DFT results

- ordered Ta₀.₅Nb₀.₅W (C2/m), on the lattice of TaW2Mo: PBEsol average DOS within approximately ±0.2 eV of the Fermi level 0.673 states/eV per atom, average band velocity magnitude at E_F 6.785 10⁵ m/s, intraband plasma frequency ω_p (isotropic average) 8.217 eV, ρ × λ (directional average) 6.569 10⁻¹⁶ Ω m²
- Fe₂Co (Cmmm): r2SCAN average DOS within approximately ±0.2 eV of the Fermi level 0.343 states/eV per atom, spin polarization near the Fermi level -23.65 %, largest atomic spin magnetic moment 2.949 μB